First-principles data

Compound	Symmetry	Theory	Energy spacing of the two uppermost valence bands [eV]
ScInF4	C2/c	r2SCAN	1.81
C$_{17}$H$_{12}$N$_2$O	P-1	r2SCAN+rVV10	0.27
Cs$_2$AsH	Cmcm	r2SCAN+rVV10	0.00
C9H6N2OS2	P-1	r2SCAN+rVV10	0.09